Calculations on Ni<sub>6</sub>SnCo (space group P4/mmm, #123) with PBEsol+DMFT yield a largest persistent d-electron local moment in the paramagnet of 1.498 Bohr magnetons and an instantaneous d-shell moment (maximum over sites) of 1.831 Bohr magnetons.
With HSE06 hybrid DFT, we obtain for K<sub>2</sub>SF<sub>2</sub>Cl<sub>4</sub> (space group I4/mmm, #139) an electron effective mass of 0.82 mₑ.